| crystal | space group | method | shear modulus [GPa] | Young's modulus [GPa] | Poisson ratio | density [g/cm³] | hydrostatic bulk modulus [GPa] | universal anisotropy index |
|---|---|---|---|---|---|---|---|---|
| Sc2CoPtC | P4/mmm | DFT (r2SCAN) | 74.0 | 190 | 0.29 | 7.97 | 147 | 0.51 |